Calculated properties

At the r2SCAN+U level, 12R-Cs2NaCrF6 shows a bulk over shear modulus of 1.96, a longitudinal sound speed of 3.86 km/s, a transverse sound speed of 2.13 km/s, a mean sound speed of 2.37 km/s, a Debye temperature of 275 K and a minimum lattice thermal conductivity of 0.68 W/(m K).
At the r2SCAN+rVV10 level, SiAsSe [Pnna] shows a bulk over shear modulus of 1.53, a longitudinal sound speed of 3.68 km/s, a transverse sound speed of 2.18 km/s, a mean sound speed of 2.41 km/s, a Debye temperature of 247 K and a minimum lattice thermal conductivity of 0.53 W/(m K).
At the DFT-r2SCAN level, Ti6NiSb2 [P-62m] (remark: metallic, and in good metals electrons carry most of the heat) shows a bulk over shear modulus of 1.85, a longitudinal sound speed of 5.81 km/s, a transverse sound speed of 3.25 km/s, a mean sound speed of 3.62 km/s, a Debye temperature of 416 K and a minimum lattice thermal conductivity of 1.0 W/(m K).
At the DFT-r2SCAN level, Y6RuZn5 [Cmmm] (remark: metallic, and in good metals electrons carry most of the heat) shows a bulk over shear modulus of 1.89, a longitudinal sound speed of 4.50 km/s, a transverse sound speed of 2.51 km/s, a mean sound speed of 2.79 km/s, a Debye temperature of 297 K and a minimum lattice thermal conductivity of 0.67 W/(m K).
According to DFT-r2SCAN, Ta2RuRh [I4/mmm] (remark: metallic, and in good metals electrons carry most of the heat) has a bulk over shear modulus of 4.07, a longitudinal sound speed of 4.81 km/s, a transverse sound speed of 2.07 km/s, a mean sound speed of 2.34 km/s, a Debye temperature of 278 K and a minimum lattice thermal conductivity of 0.79 W/(m K).
According to DFT-r2SCAN, DyMgPd [P-62m] (remark: metallic, and in good metals electrons carry most of the heat) has a bulk over shear modulus of 4.38, a longitudinal sound speed of 3.64 km/s, a transverse sound speed of 1.52 km/s, a mean sound speed of 1.72 km/s, a Debye temperature of 185 K and a minimum lattice thermal conductivity of 0.48 W/(m K).
According to DFT-r2SCAN, spinel zinc indate has a bulk over shear modulus of 2.43, a longitudinal sound speed of 6.02 km/s, a transverse sound speed of 3.10 km/s, a mean sound speed of 3.47 km/s, a Debye temperature of 443 K and a minimum lattice thermal conductivity of 1.2 W/(m K).
At the DFT-r2SCAN level, ZnTeF6 [R-3] shows a bulk over shear modulus of 0.95, a longitudinal sound speed of 3.23 km/s, a transverse sound speed of 2.14 km/s, a mean sound speed of 2.34 km/s, a Debye temperature of 286 K and a minimum lattice thermal conductivity of 0.71 W/(m K).
According to DFT-r2SCAN, RbIn3Cr2O8(OH)6 [R-3m] has a bulk over shear modulus of 1.44, a longitudinal sound speed of 4.31 km/s, a transverse sound speed of 2.59 km/s, a mean sound speed of 2.86 km/s, a Debye temperature of 369 K and a minimum lattice thermal conductivity of 0.99 W/(m K).
At the DFT-r2SCAN level, BaY2Ni4Ga2 [C2/m] (remark: metallic, and in good metals electrons carry most of the heat) shows a bulk over shear modulus of 2.65, a longitudinal sound speed of 4.33 km/s, a transverse sound speed of 2.17 km/s, a mean sound speed of 2.44 km/s, a Debye temperature of 271 K and a minimum lattice thermal conductivity of 0.68 W/(m K).
At the DFT-r2SCAN level, YRuZn4 [F-43m] (remark: metallic, and in good metals electrons carry most of the heat) shows a bulk over shear modulus of 1.90, a longitudinal sound speed of 5.05 km/s, a transverse sound speed of 2.81 km/s, a mean sound speed of 3.13 km/s, a Debye temperature of 374 K and a minimum lattice thermal conductivity of 0.96 W/(m K).
At the r2SCAN+rVV10 level, Cd4TeSe2S [I-42m] shows a bulk over shear modulus of 3.61, a longitudinal sound speed of 3.63 km/s, a transverse sound speed of 1.63 km/s, a mean sound speed of 1.84 km/s, a Debye temperature of 178 K and a minimum lattice thermal conductivity of 0.41 W/(m K).